formula	symmetry	system	method	remark	result
decomposition of chemisorbed or physisorbed CH₃CH to surface-bound CH₃C and H on Si/Ti-terminated Ti₅Si₃(0001)	-	-	optB88-vdW//rev-vdW-DF2	the same calculation in rev-vdW-DF2 missed its lab check; the program warned about an electronic state	activation energy from the adsorbed reactant 0.50 eV
2H-MoS₂ (P63/mmc) with a substitutional Si_S density of 7.7×10²⁰ cm⁻³ (2.08% of the S sublattice)	-	neutral dopants periodically arranged in the layered bulk, cell fixed to the undoped r2SCAN+rVV10 one, spin-orbit interaction omitted	HSE06 on r²SCAN+rVV10 geometries	not checked against measurements	separation of the K conduction valley above the conduction band edge in the pristine host 0.001 eV; doping-induced change in the energy of the K electron valley above the conduction band edge 0.031 eV
gaseous Sb(OMe)3	-	name: trimethoxoantimony	G0W0@ωB97X-D3(BJ)//ωB97X-D3(BJ)	not checked against measurements	ionisation energy of occupied level 14, counted from the highest, degenerate levels grouped 18.3 eV; ionisation energy of occupied level 15, counted from the highest, degenerate levels grouped 22.0 eV; ionisation energy of occupied level 16, counted from the highest, degenerate levels grouped 22.5 eV; ionisation energy of occupied level 17, counted from the highest, degenerate levels grouped 30.2 eV; ionisation energy of occupied level 18, counted from the highest, degenerate levels grouped 30.9 eV
amorphous 2:1:3 indium-gallium-zinc oxide	-	In atom (neighbours O at 2.08, 2.09, 2.11, 2.19 and 2.21 Å; nearest metal Zn at 2.94 Å), defect-free quenched configuration #7	LAK ΔSCF on r²SCAN geometries	not checked against measurements; a learned potential made the glass	In 3d XPS binding energy shift vs. the mean over In atoms in the defect-free film -0.34 eV
baddeleyite-type hafnia	-	In_Hf–Nb_Hf complex, charge -1, spin 1/2, about C1 symmetry, nucleus: O with 1 Nb at 1.94 Å, 1 Hf at 2.10 Å and 1 In at 2.13 Å, 1.94 Å from the atom with the most spin	DD-PBE0 on HSE06 geometries	the sign means little, as η is near 1	¹⁷O NQCC -1.47 MHz
zircon-type ZrSiO₄	-	Sn_Si defect	r²SCAN with HSE06 band edges	such peaks were too low in GaN	vertical emission energy for radiative hole capture by the -2 state 3.60 eV
Si vacancy with added 4 H near the interface of HfO2/SiO2 on Si(001)	-	3.0 Å deep in Si, interface 1, top SiO₂/Si(001) interface	HISS	one site in one model; a nearby site is lower; a lower state of another sort isn't counted; not checked against measurements	binding energy of 4 H relative to free atoms (positive = bound), in charge state 0 before and after 13.09 eV; energy to remove 4 H atoms to the free-atom limit, Fermi level at the top of the Si valence band 12.68 eV; energy gained on binding 4 isolated hydrogen atoms, Fermi level at mid-gap of Si 13.09 eV; binding energy relative to 4 atomic H (positive if bound), EF = E_VBM + Eg of Si 12.42 eV
V_S–2H complex near the a-HfO₂/monolayer WS₂ interface	-	1.5 Å from interface 1 in monolayer WS₂	r²SCAN+rVV10	one site in one model; shallow levels aren't counted; the passivant doesn't stay bonded at the defect; its depth differs with its charge	most stable charge state for EF at the valence band maximum of monolayer WS₂ 2 e; most stable charge state for EF at the CBM of single-layer WS₂ -1 e
Ga vacancy near the pseudomorphic Al₀.₂₅Ga₀.₇₅N/GaN(0001) interface	-	1.0 Å into Al₀.₂₅Ga₀.₇₅N from interface 2, the N-polarity (0001̄) surface of GaN adjoining Al₀.₂₅Ga₀.₇₅N, 4 N first neighbours	TASK	one site in one model; a metastable level in HSE06; the defect moves or rebonds away from this site; not converged with the cell's size; the same calculation in HSE06 missed its lab check	defect transition level (+3/+2) above EV of GaN 0.50 eV
alpha-quartz silica	P3₂21	Zr_Si–Oᵢ complex, net magnetization 1 μB (q = +1), 0 μB (q = 0)	DD-r²SCAN + one-dimensional multiphonon theory with HSE06 coupling	it has rearranged away from the named sites; one vibration describes it poorly; such values missed their lab check badly, and real capture can be far faster	hole-capture cross section of the 0 charge state at room temperature, direct multiphonon process 9.1e-18 cm²
Nb	Im-3m	W on Nb's site	RPBE	the same calculation in PBEsol missed its lab check	trace of the relaxation volume tensor -2.6 Å3; rate of change of formation energy with (110) in-plane biaxial tensile strain 14 meV/%; strain derivative of the defect formation energy under uniaxial tension along [100] 8 meV/%
otherwise H-covered 3C-SiC(001)-2×1	-	reaction CH3* → CH2* + H* (decomposition of an adsorbed fragment; the group's H moves to a surface Si atom that is bonded to its site) at the two atoms of one dimer (Si-CH3 and bare Si), 1.52 nm² cell	HSE06-D3(BJ)//r²SCAN+rVV10	not checked against measurements	ΔE_rxn 0.58 eV